crystal, system, theory, remark, mean energy of the minority-spin Ce f level in the conduction band (above the valence band edge) [eV], bottom of the minority-spin Ce f level in the conduction band (above the valence band edge) [eV], top of the minority-spin Ce f level in the conduction band (above the valence band edge) [eV], filling of the minority-spin Ce f level in the conduction band [%], share on Ce of the minority-spin Ce f level in the conduction band [%]
InGaZnO4 (R3m) with Ce on 11.1% of the Zn sites (1.4×10²¹ cm⁻³), "crystal with Ga and Zn in separate layers, periodic array of neutral dopants, at the undoped r2SCAN lattice, no spin-orbit coupling", LAK on r2SCAN geometries, not checked against measurements, 5.64, 5.02, 6.77, 0.0, 72